r²SCAN run on TaRu3Ge2 in P4/mmm, +1.6% uniaxial strain along [001], other dimensions held (remark: without LO-TO splitting) finished: top zone-centre optical mode = 244 cm^-1
SevenNet-0 (machine-learned potential) run on K2BiOF5 in I4mm, #107 (remark: without LO-TO splitting) finished: top zone-centre optical mode = 621 cm^-1
MACE-MPA-0 (machine-learned potential) run on barium lead tantalum oxide Ba3PbTa2O9 in P-3m1, #164 finished: formation energy from the elements = -2.85 eV per atom
r²SCAN run on strontium lanthanum iodide SrLaI5 in C2/c, #15 finished: formation energy from the elements = -1.94 eV per atom